Relaxed structures from a DFT study of these cases:
- Sc in place of one Co atom 0.1 Å below the Co/Si-terminated CoSi(100) surface
- Sc in place of one Co atom 0.9 Å below the Co/Si-terminated CoSi(100) surface
- Sc in place of one Co atom 3.0 Å below the Co/Si-terminated CoSi(100) surface
- Sc in place of one Co atom 4.3 Å below the Co/Si-terminated CoSi(100) surface

They can include metastable forms, forms that only their symmetry keeps from distorting, and reference structures, such as a clean host or a free molecule. Many lattices were held, and may come from another functional. Learned potentials proposed many of the starting structures, and made any amorphous part.

A slab (39 Co, 1 Sc and 40 Si atoms), relaxed in rev-vdW-DF2 with the first 24 atoms held:
80
Lattice="8.833 0 0 0 8.833 0 0 0 23.3" pbc="T T F"
Co 3.776 1.568 5.5
Co 8.193 1.568 5.5
Co 3.776 5.985 5.5
Co 8.193 5.985 5.5
Si 2.903 3.722 5.555
Si 7.319 3.722 5.555
Si 2.903 8.139 5.555
Si 7.319 8.139 5.555
Si 1.514 1.514 6.374
Si 5.93 1.514 6.374
Co 0.64 3.776 6.428
Co 5.056 3.776 6.428
Si 1.514 5.93 6.374
Si 5.93 5.93 6.374
Co 0.64 8.193 6.428
Co 5.056 8.193 6.428
Co 2.848 2.848 7.708
Co 7.265 2.848 7.708
Co 2.848 7.265 7.708
Co 7.265 7.265 7.708
Si 3.722 0.695 7.763
Si 8.139 0.695 7.763
Si 3.722 5.111 7.763
Si 8.139 5.111 7.763
Co 1.576 0.632 8.634
Co 5.993 0.63 8.631
Si 0.688 2.894 8.564
Si 5.105 2.892 8.564
Co 1.574 5.047 8.634
Co 5.992 5.049 8.632
Si 0.688 7.308 8.566
Si 5.103 7.308 8.565
Co 3.776 1.554 9.92
Co 8.197 1.559 9.919
Co 3.772 5.97 9.923
Co 8.198 5.97 9.927
Si 2.905 3.711 9.969
Si 7.324 3.715 9.971
Si 2.9 8.121 9.973
Si 7.322 8.125 9.971
Si 1.511 1.508 10.782
Si 5.933 1.505 10.779
Co 0.648 3.769 10.843
Co 5.055 3.761 10.824
Si 1.512 5.914 10.798
Si 5.929 5.921 10.781
Co 0.642 8.173 10.831
Co 5.059 8.173 10.83
Co 2.851 2.841 12.117
Co 7.266 2.841 12.109
Co 2.824 7.24 12.128
Co 7.265 7.252 12.119
Si 3.727 0.665 12.173
Si 8.151 0.678 12.196
Si 3.715 5.092 12.199
Si 8.151 5.09 12.216
Co 1.579 0.645 12.99
Co 6.007 0.644 13.002
Si 0.712 2.898 13.016
Si 5.119 2.889 12.984
Co 5.969 5.082 12.999
Si 0.679 7.305 13.004
Si 5.117 7.313 12.998
Co 1.564 5.029 13.126
Co 3.76 1.544 14.279
Co 8.201 1.629 14.32
Co 3.754 6.012 14.318
Si 2.94 3.697 14.447
Si 7.24 3.727 14.409
Co 8.175 5.942 14.352
Si 2.911 8.187 14.53
Si 7.3 8.153 14.513
Co 5.09 3.774 15.119
Co 0.637 8.242 15.081
Co 5.115 8.203 15.114
Si 1.552 1.481 15.188
Si 5.912 1.577 15.183
Si 5.922 5.993 15.189
Si 1.576 6.215 15.235
Sc 0.564 3.899 15.902

A slab (39 Co, 1 Sc and 40 Si atoms), relaxed in rev-vdW-DF2 with the first 24 atoms held:
80
Lattice="8.833 0 0 0 8.833 0 0 0 23.3" pbc="T T F"
Co 3.776 1.568 5.5
Co 8.193 1.568 5.5
Co 3.776 5.985 5.5
Co 8.193 5.985 5.5
Si 2.903 3.722 5.555
Si 7.319 3.722 5.555
Si 2.903 8.139 5.555
Si 7.319 8.139 5.555
Si 1.514 1.514 6.374
Si 5.93 1.514 6.374
Co 0.64 3.776 6.428
Co 5.056 3.776 6.428
Si 1.514 5.93 6.374
Si 5.93 5.93 6.374
Co 0.64 8.193 6.428
Co 5.056 8.193 6.428
Co 2.848 2.848 7.708
Co 7.265 2.848 7.708
Co 2.848 7.265 7.708
Co 7.265 7.265 7.708
Si 3.722 0.695 7.763
Si 8.139 0.695 7.763
Si 3.722 5.111 7.763
Si 8.139 5.111 7.763
Co 1.573 0.631 8.631
Co 5.996 0.631 8.631
Si 0.689 2.897 8.573
Si 5.108 2.899 8.563
Co 1.573 5.047 8.635
Co 5.996 5.049 8.633
Si 0.69 7.304 8.565
Si 5.103 7.306 8.563
Co 3.785 1.556 9.898
Co 8.195 1.562 9.916
Co 3.778 5.968 9.927
Co 8.204 5.966 9.929
Si 2.9 3.71 9.969
Si 7.327 3.714 9.989
Si 2.903 8.127 9.974
Si 7.322 8.123 9.966
Si 1.506 1.495 10.788
Si 5.928 1.523 10.776
Co 5.051 3.77 10.83
Si 1.516 5.9 10.812
Si 5.928 5.917 10.79
Co 0.636 8.162 10.827
Co 5.062 8.187 10.81
Co 0.651 3.754 10.878
Co 2.861 2.798 12.083
Co 7.235 2.84 12.131
Co 2.84 7.242 12.113
Co 7.268 7.252 12.108
Si 3.745 0.691 12.201
Si 8.147 0.687 12.181
Si 3.708 5.05 12.243
Si 8.153 5.067 12.22
Co 1.599 0.61 12.983
Co 5.97 0.684 12.997
Si 5.038 2.88 13.018
Co 5.992 5.072 13.015
Si 0.686 7.313 13.002
Si 5.13 7.348 12.958
Si 0.819 2.852 13.116
Co 1.577 5.058 13.088
Co 8.073 1.593 14.291
Co 8.148 6 14.317
Co 3.816 6.052 14.293
Si 7.286 3.774 14.527
Si 2.799 7.995 14.547
Si 7.268 8.157 14.505
Sc 3.123 1.724 14.858
Si 5.878 1.639 15.146
Co 5.034 3.827 15.07
Co 0.638 8.312 15.147
Co 5.028 8.272 15.055
Co 0.671 3.672 15.223
Si 2.815 4.289 15.175
Si 5.932 6.065 15.172
Si 1.31 6.09 15.343
Si 0.616 1.552 16.018

A slab (39 Co, 1 Sc and 40 Si atoms), relaxed in rev-vdW-DF2 with the first 24 atoms held:
80
Lattice="8.833 0 0 0 8.833 0 0 0 23.3" pbc="T T F"
Co 3.776 1.568 5.5
Co 8.193 1.568 5.5
Co 3.776 5.985 5.5
Co 8.193 5.985 5.5
Si 2.903 3.722 5.555
Si 7.319 3.722 5.555
Si 2.903 8.139 5.555
Si 7.319 8.139 5.555
Si 1.514 1.514 6.374
Si 5.93 1.514 6.374
Co 0.64 3.776 6.428
Co 5.056 3.776 6.428
Si 1.514 5.93 6.374
Si 5.93 5.93 6.374
Co 0.64 8.193 6.428
Co 5.056 8.193 6.428
Co 2.848 2.848 7.708
Co 7.265 2.848 7.708
Co 2.848 7.265 7.708
Co 7.265 7.265 7.708
Si 3.722 0.695 7.763
Si 8.139 0.695 7.763
Si 3.722 5.111 7.763
Si 8.139 5.111 7.763
Co 1.568 0.613 8.643
Co 5.988 0.644 8.623
Si 0.691 2.896 8.557
Si 5.105 2.895 8.565
Co 1.559 5.054 8.643
Co 6.001 5.05 8.641
Si 0.681 7.301 8.58
Si 5.105 7.305 8.561
Co 3.79 1.539 9.922
Co 8.206 1.581 9.904
Co 3.783 5.962 9.912
Si 2.916 8.124 9.942
Si 7.3 8.119 9.93
Si 2.912 3.705 9.967
Si 7.314 3.714 9.979
Co 8.183 5.983 9.997
Si 1.549 1.487 10.773
Si 5.942 1.494 10.796
Co 0.665 3.721 10.836
Co 5.057 3.753 10.833
Si 1.488 5.895 10.81
Si 5.927 5.919 10.807
Co 0.565 8.167 10.937
Co 5.104 8.158 10.863
Co 2.86 7.242 12.023
Co 2.852 2.838 12.126
Si 3.74 0.7 12.186
Si 8.24 0.918 12.154
Co 7.222 2.88 12.161
Si 8.176 4.957 12.228
Si 3.729 5.077 12.204
Sc 7.32 7.403 12.55
Co 1.615 0.636 13.017
Co 6.001 0.67 13.009
Si 5.087 2.918 13.024
Co 5.99 5.1 13.02
Si 0.743 2.876 13.072
Co 1.613 5.006 13.062
Si 4.85 7.336 13.05
Si 1.004 7.234 13.165
Co 8.135 1.518 14.346
Co 3.743 1.564 14.327
Co 8.225 5.935 14.353
Co 3.68 5.958 14.388
Si 2.906 3.711 14.617
Si 7.323 3.718 14.603
Si 2.888 8.199 14.787
Co 5.119 3.797 15.134
Si 5.919 6.036 15.131
Co 0.662 8.186 15.135
Co 5.106 8.202 15.123
Si 1.491 1.538 15.223
Si 5.89 1.59 15.185
Co 0.696 3.71 15.183
Si 1.492 5.92 15.316
Si 7.304 8.235 15.27

A slab (39 Co, 1 Sc and 40 Si atoms), relaxed in rev-vdW-DF2 with the first 24 atoms held:
80
Lattice="8.833 0 0 0 8.833 0 0 0 23.3" pbc="T T F"
Co 3.776 1.568 5.5
Co 8.193 1.568 5.5
Co 3.776 5.985 5.5
Co 8.193 5.985 5.5
Si 2.903 3.722 5.555
Si 7.319 3.722 5.555
Si 2.903 8.139 5.555
Si 7.319 8.139 5.555
Si 1.514 1.514 6.374
Si 5.93 1.514 6.374
Co 0.64 3.776 6.428
Co 5.056 3.776 6.428
Si 1.514 5.93 6.374
Si 5.93 5.93 6.374
Co 0.64 8.193 6.428
Co 5.056 8.193 6.428
Co 2.848 2.848 7.708
Co 7.265 2.848 7.708
Co 2.848 7.265 7.708
Co 7.265 7.265 7.708
Si 3.722 0.695 7.763
Si 8.139 0.695 7.763
Si 3.722 5.111 7.763
Si 8.139 5.111 7.763
Si 5.096 7.239 8.425
Co 1.538 0.665 8.628
Si 0.695 2.909 8.573
Si 5.086 2.882 8.563
Co 5.981 5.017 8.628
Si 0.698 7.289 8.552
Co 5.994 0.587 8.746
Co 1.603 5.061 8.664
Co 8.213 1.584 9.947
Si 7.512 8.134 9.915
Co 3.777 1.52 9.965
Si 2.884 3.717 10.006
Si 7.357 3.71 9.972
Co 8.233 5.942 9.955
Co 3.837 6.061 9.962
Si 2.727 8.152 9.981
Si 5.95 1.702 10.837
Si 6.043 5.72 10.831
Si 1.502 1.538 10.851
Co 0.649 3.784 10.877
Co 5 3.769 10.87
Si 1.531 5.928 10.851
Sc 5.09 8.139 10.892
Co 0.645 8.192 10.929
Co 7.174 7.268 12.117
Si 8.088 0.703 12.243
Co 2.82 2.905 12.188
Co 7.264 2.916 12.205
Co 2.869 7.307 12.183
Si 3.643 0.774 12.345
Si 8.163 5.121 12.28
Si 3.747 5.169 12.275
Co 1.52 0.697 13.107
Co 5.949 0.674 13.056
Si 0.68 2.945 13.07
Si 5.083 2.948 13.093
Co 1.578 5.126 13.088
Co 5.986 5.109 13.123
Si 0.687 7.357 13.093
Si 5.105 7.333 13.315
Co 3.704 1.632 14.442
Co 8.108 1.62 14.371
Co 8.116 6.061 14.371
Co 3.681 6.008 14.452
Si 2.867 3.785 14.625
Si 7.281 3.789 14.625
Si 2.875 8.225 14.678
Si 7.279 8.232 14.678
Co 0.647 3.847 15.172
Co 5.071 3.834 15.208
Co 0.656 8.262 15.194
Si 1.429 1.642 15.265
Si 5.876 1.65 15.292
Si 1.432 6.06 15.264
Co 5.086 8.278 15.314
Si 5.873 6.025 15.357
